Simulation summary

With r2SCAN+rVV10, we obtain for H3OCl (space group R3m, No. 160) a density of 1.67 g/cm³, an energy above competing phases of -32 meV/atom and a cohesive energy of 3.20 eV/atom.
With PBE, we obtain for La4CsSb2 (space group P4/mmm, No. 123) a calculated band gap of 0.00 eV.
With r2SCAN+rVV10, we obtain for SmCsS2 (space group R-3m, No. 166) a density of 4.80 g/cm³ and an energy above competing phases of -154 meV/atom.
Calculations on Ti3Pb2Ba2O10 (space group Fmm2, No. 42) with r2SCAN+rVV10 yield a volume of 13.4 Å³/atom.
With r²SCAN, we obtain for NiZrSc (space group Fmmm, No. 69) an energy of formation of -0.27 eV/atom.
With r²SCAN, we obtain for La4Ba3O9 (space group R-3m, No. 166) an energy of formation of -3.31 eV/atom.
With PBEsol, we obtain for the interface between Al and H-passivated 2-plane GaP supported on Si(110) a log10 of the density of mid-gap states of 13.52 per eV and cm² and a work of separation of 0.282 J/m².
Calculations on C11H9O10 (space group P-3) with PBE0 yield an energy of formation of -0.74 eV/atom.
Calculations on Fe2ThSiP (space group P4/mmm, No. 123) with r²SCAN yield an energy of formation of -0.72 eV/atom.
Calculations on a (1 0 -1)-oriented PtLa2CaGe2 surface (space group P2_1/m, No. 11) with r²SCAN yield a surface energy of 0.71 J/m2.
With PET-MAD, on structures that it relaxed and DFT didn't, we obtain for a (1 1 -1)-oriented RhTcTa2As2 surface (space group P2_1/m, No. 11) (remark: on (11−1), nearest to Ta) a barrier to splitting gaseous N2 by a learned potential, which relaxed the structures of 0.60 eV, a barrier to splitting adsorbed N2 by a learned potential, which relaxed the structures of 1.41 eV and a transition-state energy for splitting N2 by a learned potential, which relaxed the structures of 0.60 eV.
With band alignment in G0W0 (on r2SCAN's bands), we obtain for a (1 0 0)-oriented SnGaLiO4 surface (space group P4_122, No. 91) an ionisation energy by G0W0 of 7.87 eV and an electron affinity by G0W0 at the most stable face of 2.98 eV.
With golden rule with model ε(q) on k·p from HSE with spin-orbit coupling, exact exchange interpolated by composition, we obtain for GaInAs2 at a strain of −2% a log10 of the direct electron Auger coefficient Cn of -29.78 cm⁶/s.
Calculations on RhAcRa3O6 (space group R-3c, No. 167) with r²SCAN yield a density of 9.10 g/cm³, an energy above competing phases of -25 meV/atom and a cohesive energy of 5.28 eV/atom.
Calculations on InCsO2 (space group P6_3/mmc, No. 194) with r2SCAN+rVV10 yield a volume of 16.7 Å³/atom.
Calculations on a (0 0 1)-oriented Pd2Sr3As2 surface (space group Imm2, No. 44) with r²SCAN yield a surface energy of 0.42 J/m2.
Calculations on CaSbO2I (space group P2_1/m, No. 11) with DD-r2SCANH with spin-orbit coupling yield an excess of the least direct gap over the band gap by DD-r2SCANH of 0.56 eV.
With r²SCAN, we obtain for Ca4SiP4 (space group P-43n) a volume of 23.2 Å³/atom.
Calculations on CsZrSnF7 (space group P-1) with r²SCAN yield a density of 4.38 g/cm³ and a cohesive energy of 4.96 eV/atom.
With r²SCAN, we obtain for a (2 0 1)-oriented ZnCuS2 surface (space group P-4m2, No. 115) a surface energy of 0.56 J/m2.
With r²SCAN, we obtain for NaTaF6 (space group R-3) a calculated least direct gap of 7.24 eV.
Calculations on SnLaSb2 (space group P4/nmm, No. 129) with r²SCAN yield a volume of 30.1 Å³/atom.
Calculations on NaTa3N4 (space group P-3m1) with PBE yield an energy of formation of -0.88 eV/atom.
Calculations on CdAu5Nb (space group Cm, No. 8) with r²SCAN yield an energy of formation of -0.12 eV/atom.
Calculations on a (2 1 0)-oriented dinickel phosphide surface (space group Pnma, No. 62) with PET-MAD (on structures that it relaxed, not DFT) yield a barrier to splitting gaseous H2O by a learned potential, which relaxed the structures of 0.83 eV and a barrier to splitting adsorbed H2O by a learned potential, which relaxed the structures of 1.23 eV.
Calculations on ordered Cs0.5Rb1.5ZnO2 (space group Cm, No. 8) with r²SCAN yield a volume of 19.7 Å³/atom.
Calculations on TaSn2CoS8 (space group Pm, No. 6) with r2SCAN+rVV10 yield a density of 4.87 g/cm³, an energy above competing phases of 41 meV/atom and a cohesive energy of 4.39 eV/atom.
With PBEsol, we obtain for AgSc4InS8 (space group F-43m) an energy of formation of -1.54 eV/atom.
With r2SCAN Berry phase and orbital centroids, we obtain for hBN with C on B(0,0) B(1,1) N(0,0) and Be on B(1,0) at (+3, +3)% strain a Stark dipole of 2.33 D.
With r²SCAN, we obtain for Ti2PbBaO6 (space group I4mm, No. 107) a net moment of 0.00 μB/atom.
Calculations on BAs doped with germanium (10^19.65 cm⁻³) and nitrogen (10^15.4 cm⁻³) and annealed at 700 °C following growth at 900 °C in 10^−1 bar of hydrogen with anion share 0 with VASP (PBEsol with hybrid band edges) yield a log10 of the holes per cm³ of 19.54, an acceptor level of 0.0531 eV, a log10 of the compensating charge per cm³ of 18.69, a log10 of the solubility per cm³ of 18.18 and a supersaturation of 1.92 eV.
With the study of adsorption in HSE06+D4 (starting from r2SCAN's structures), we obtain for a (1 1 0)-oriented NbSBr surface (space group Imm2, No. 44) an adsorption energy of CO by HSE06+D4 of -1.02 eV.